First-principles data

Formula; Symmetry; System; Functional; Result
SrCuP; P6_3/mmc; -; r2SCAN meta-GGA; net magnetization 0.00 μ_B/atom
NaSbBr2F2; P-1; gap: HSE06, wavelength: 589, thickness: 500; r2SCAN with independent particles and HSE06's gap, at 589 nm; "refractive index at 589 nm (for photon energies below the direct gap) 2.04; birefringence at 589 nm (if below the direct band gap) 0.510"
CsNaAc2O4; R3m; -; G0W0@r2SCAN; "minimum direct gap from r²SCAN-based G₀W₀ 4.81 eV; difference between the direct and fundamental band gaps (G0W0 from r2SCAN) 0.31 eV"
CaZn(SCN)4; P-1; -; r2SCAN meta-GGA; volume per atom 20.3 Å3/atom